First-principles data

When the Zr_Ta defect in Na₂TaNbO₆ (R3) (1 in 4) is calculated with vdW-DF-cx, the M_tot per cell is 0.999 Bohr magnetons and the largest atomic spin magnetic moment is 0.100 Bohr magnetons.

We ran r2SCAN meta-GGA on the neutral V_Si defect (site 6 of 7) in GeSi₁₁ (Pmm2) (24-atom cell) (remark: doubtful: the moment doesn't fit the electron count, so bands are partly filled on this k-mesh) and found that its M_tot per cell is 0.508 Bohr magnetons and its largest atomic spin magnetic moment is 0.055 Bohr magnetons.

When the neutral Ga_Se defect in a sheet of Ga₂TeSe (36-atom cell) is calculated with GGA-PBEsol, the M_tot per cell is 0.999 Bohr magnetons and the largest atomic spin magnetic moment is 0.137 Bohr magnetons.

We ran r2SCAN+D3(BJ)-ATM on the neutral Laᵢ defect in La₂Cl₃I₃ (Amm2) (24-atom cell) and found that its M_tot per cell is 1.006 Bohr magnetons and its largest atomic spin magnetic moment is 0.199 Bohr magnetons.

We ran GGA-PBEsol on the Ru_Co defect in CoAl (R-3m) (1 in 16) (remark: doubtful) and found that its M_tot per cell is 7.863 Bohr magnetons.

We ran WC on the Zn_Al defect in AlBN₂ (P3m1) (1 in 9) (remark: doubtful: the moment doesn't fit the electron count, so bands are partly filled on this k-mesh) and found that its M_tot per cell is 0.765 Bohr magnetons and its largest atomic spin magnetic moment is 0.081 Bohr magnetons.

We ran HSE06 hybrid DFT on a neutral Li vacancy in LiH (Fm-3m) (54-atom cell) (remark: doubtful) and found that its M_tot per cell is 0.250 Bohr magnetons and its largest atomic spin magnetic moment is 0.015 Bohr magnetons.

We ran DFT-LDA on the neutral V_P defect (site 1 of 3) in Al₄P₃As (Pm) (32-atom cell) (remark: doubtful: the moment doesn't fit the electron count, so bands are partly filled on this k-mesh) and found that its M_tot per cell is 0.649 Bohr magnetons and its largest atomic spin magnetic moment is 0.053 Bohr magnetons.

We ran GGA-PBE on the neutral V_Si defect (site 3 of 4) in Si₄Ge₃Sn (Pm) (under +0.75% of biaxial strain in the (100) plane (on the ordered crystal's own axes), 32-atom cell) (remark: doubtful) and found that its M_tot per cell is 0.370 Bohr magnetons and its largest atomic spin magnetic moment is 0.065 Bohr magnetons.

When the Sn_Al defect in α-CuAlCl₄ (1 in 4) is calculated with GGA-PBEsol, the M_tot per cell is 0.938 Bohr magnetons and the largest atomic spin magnetic moment is 0.141 Bohr magnetons.

When S substituting for Br in RbKBrI (R3m) (1 in 7) is calculated with DFT-LDA, the M_tot per cell is 0.998 Bohr magnetons and the largest atomic spin magnetic moment is 0.448 Bohr magnetons.

When La substituting for Sr in cubic SrTiO3 (Pm-3m) (25% La) is calculated with GGA-PBEsol (remark: doubtful), the M_tot per cell is 0.258 Bohr magnetons and the largest atomic spin magnetic moment is 0.050 Bohr magnetons.

We ran rVV10 on the neutral V_O defect (site 2 of 4) in BaSrTi₂O₆ (Cm) (30-atom cell) (remark: doubtful: the moment doesn't fit the electron count, so bands are partly filled on this k-mesh) and found that its M_tot per cell is 1.363 Bohr magnetons and its largest atomic spin magnetic moment is 0.143 Bohr magnetons.

We ran HSE06 hybrid DFT on the Sn_P defect (site 3 of 3) in In₃P₂As (Pmm2) (1 in 8) (remark: doubtful) and found that its M_tot per cell is 0.005 Bohr magnetons and its largest atomic spin magnetic moment is 0.000 Bohr magnetons.

When a neutral Al-on-Ta antisite in double perovskite Sr2AlTaO6 (Fm-3m) (40-atom cell) is calculated with GGA-PBE (remark: doubtful), the M_tot per cell is 0.000 Bohr magnetons and the largest atomic spin magnetic moment is 0.000 Bohr magnetons.

When the In_Zn defect in MgCdZnTe₃ (P3m1) (1 in 4) is calculated with r2SCAN meta-GGA (remark: doubtful: the moment doesn't fit the electron count, so bands are partly filled on this k-mesh), the M_tot per cell is 0.667 Bohr magnetons and the largest atomic spin magnetic moment is 0.148 Bohr magnetons.

We ran PBE+D3(BJ) on the Te_I defect in SbSI (Pnma) (1 in 8) and found that its M_tot per cell is 0.998 Bohr magnetons and its largest atomic spin magnetic moment is 0.337 Bohr magnetons.

We ran rev-vdW-DF2 on the neutral V_Sb defect in SbBN₂ (P-3m1) (32-atom cell) (remark: doubtful: the moment doesn't fit the electron count, so bands are partly filled on this k-mesh) and found that its M_tot per cell is 1.999 Bohr magnetons and its largest atomic spin magnetic moment is 0.419 Bohr magnetons.

When Nb substituting for W in CaWO4 (I41/a) (1 in 4) is calculated with RPBE, the M_tot per cell is 1 Bohr magnetons and the largest atomic spin magnetic moment is 0.176 Bohr magnetons.

We ran GGA-PBEsol on O substituting for F (next to 1 Co) in NaCoF4 (Cmmm) (25% O) and found that its M_tot per cell is 3 Bohr magnetons and its largest atomic spin magnetic moment is 1.773 Bohr magnetons.

When the neutral V_N defect (site 7 of 8) in In₂GaAl₅N₈ (P3m1) (48-atom cell) is calculated with GGA-PBE (remark: doubtful), the M_tot per cell is 0.440 Bohr magnetons and the largest atomic spin magnetic moment is 0.013 Bohr magnetons.

We ran r2SCAN+D3(BJ) on a neutral P vacancy in zinc-blende AlP (F-43m) (54-atom cell) (remark: doubtful) and found that its M_tot per cell is 1 Bohr magnetons.

When Ga₇FeSe₈ (Cm) (far pair) is calculated with PBE+D3(BJ) (remark: doubtful: the moment doesn't fit the electron count, so bands are partly filled on this k-mesh), the M_tot per cell is 7.556 Bohr magnetons and the largest atomic spin magnetic moment is 3.065 Bohr magnetons.

When the Ti_In defect (site 1 of 2) in AgCuIn₂Te₄ (I-4) (1 in 8) is calculated with HSE06 hybrid DFT, the M_tot per cell is 1 Bohr magnetons and the largest atomic spin magnetic moment is 0.950 Bohr magnetons.